Calculated properties

Crystal & System & Functional & Remark & (0/-1) charge transition level above the Si VBM [eV] \\
\hline
a Si dangling bond (backed by three Si) near the interface of SiO2 on Si(001) (model 3) & 0.9 Å into the Si from interface 2 & r²SCAN & one site in one model; the same calculation in HSE06 failed its lab check & 0.67 \\